DFT results

## Ir2Mo2Ni5 in #2
r2SCAN results
states at Fermi level with spin-orbit coupling: 0.86 per eV per atom

## Ce3Sn in #221
r2SCAN results
states at Fermi level with spin-orbit coupling: 1.51 per eV per atom

## Rb2Pd2US4 in C2/m
r2SCAN results
states at Fermi level with spin-orbit coupling: 0.33 per eV per atom

## BaO6PtSb in #149
r2SCAN results
states at Fermi level with spin-orbit coupling: 0.12 per eV per atom

## MgNi3Sn4Sr2 in #115
r2SCAN results
states at Fermi level with spin-orbit coupling: 0.51 per eV per atom

## Au4BaCaIn2 in #166
r2SCAN results
states at Fermi level with spin-orbit coupling: 0.48 per eV per atom

## AsTe2Y3 in #12
r2SCAN+rVV10 results
states at Fermi level with spin-orbit coupling: 0.40 per eV per atom

## Ag9Au2Sn in #123
r2SCAN results
states at Fermi level with spin-orbit coupling: 0.28 per eV per atom

## IrRh2S6 in #12
r2SCAN results
states at Fermi level with spin-orbit coupling: 0.25 per eV per atom
cohesive energy with spin-orbit coupling: 4.34 eV/atom

## BiCaPt in #62
r2SCAN results
states at Fermi level with spin-orbit coupling: 0.41 per eV per atom

## CuHfPdRh in #47
r2SCAN results
states at Fermi level with spin-orbit coupling: 0.17 per eV per atom

## Ag3IrSc4 in #166
r2SCAN results
states at Fermi level with spin-orbit coupling: 0.65 per eV per atom